{"compound": "RbAuUSe3", "space_group": "Cmcm", "method": "HSE", "theoretical least direct gap [eV]": 2.11}
{"compound": "C7H5NdO7S", "space_group": "P-1", "method": "r2SCAN+rVV10", "remark": "4f levels left out", "theoretical least direct gap [eV]": 3.59}
{"compound": "Na3Sr3BiSb2", "space_group": "P-62m", "method": "HSE", "theoretical least direct gap [eV]": 1.25, "theoretical band gap with spin-orbit coupling [eV]": 0.93, "theoretical least direct gap with spin-orbit coupling [eV]": 0.93}
{"compound": "RbCuGaF6", "space_group": "C2", "method": "r²SCAN", "theoretical least direct gap [eV]": 1.35}
{"compound": "Fr2YInBr6", "space_group": "Fm-3m", "method": "HSE", "theoretical least direct gap [eV]": 3.50, "theoretical band gap with spin-orbit coupling [eV]": 3.47, "theoretical least direct gap with spin-orbit coupling [eV]": 3.47}
{"compound": "RbSc(SO4)2", "space_group": "P-3m1", "method": "HSE", "theoretical least direct gap [eV]": 6.22, "theoretical band gap with spin-orbit coupling [eV]": 6.17}
{"compound": "CsCuInCl6", "space_group": "C2", "method": "r2SCAN+rVV10", "theoretical least direct gap [eV]": 1.22}
{"compound": "Gd4Au2O9", "space_group": "Pbcn", "method": "HSE", "theoretical least direct gap [eV]": 3.76, "theoretical band gap with spin-orbit coupling [eV]": 3.70}
{"compound": "MgTlSb", "space_group": "Pnma", "method": "HSE", "theoretical least direct gap [eV]": 0.94, "theoretical band gap with spin-orbit coupling [eV]": 0.38, "theoretical least direct gap with spin-orbit coupling [eV]": 0.81}
{"compound": "PbErCuS3", "space_group": "Cmcm", "method": "HSE", "remark": "4f levels left out", "theoretical least direct gap [eV]": 2.60}
{"compound": "Tl2ReCl5F", "space_group": "I4mm", "method": "HSE", "theoretical least direct gap [eV]": 2.97}
{"compound": "PbBi4S7", "space_group": "Cm", "method": "r2SCAN+rVV10", "theoretical least direct gap [eV]": 1.18, "theoretical band gap with spin-orbit coupling [eV]": 0.52}
{"compound": "RbBaPuO4", "space_group": "I4mm", "method": "HSE", "theoretical least direct gap [eV]": 3.13}
{"compound": "Sc3Al5O12", "space_group": "Ia-3d", "method": "HSE", "theoretical least direct gap [eV]": 5.87, "theoretical band gap with spin-orbit coupling [eV]": 5.84}
{"compound": "Na3ThTi2Te6", "space_group": "C2/m", "method": "r2SCAN+rVV10", "theoretical least direct gap [eV]": 0.25, "theoretical band gap with spin-orbit coupling [eV]": 0.19}
{"compound": "RbCo(SeO4)2", "space_group": "P-1", "method": "r2SCAN+U", "theoretical least direct gap [eV]": 1.66}